First-principles data

With r²SCAN+rVV10, we obtain for the reaction Ta-N + HBr → Ta-Br + H-N of one molecule with one Ta-N bond in Ta$_{3}$N$_{5}$ in the amorphous state (at one 2.18 Å bond picked as typical, with the attacked Ta bonded to 6 N, and the leaving N to 3 Ta at angles of 92° and 95° to the bond, before the molecule comes) (remark: a learned potential made the glass) a Bader charge of the attacked Ta of 2.54 e and a Bader charge of the leaving N of -1.46 e. With r²SCAN+rVV10, we obtain for the reaction Ta-O + HCl → Ta-Cl + H-O of one molecule with one Ta-O bond in Ta$_{2}$O$_{5}$ in the amorphous state (at one 1.89 Å bond picked for a low transition state, with the attacked Ta bonded to 5 O, and the leaving O to 2 Ta at an angle of 160° to the bond, at the transition state) (remark: a learned potential made the glass; the attacked bond doesn't fully break; a higher saddle may lie on the way) a Bader charge of the attacked Ta of 2.92 e, a Bader charge of the leaving O of -1.22 e, a Bader charge of the molecule's Cl of -0.61 e and a Bader charge of the transferred H of 0.53 e.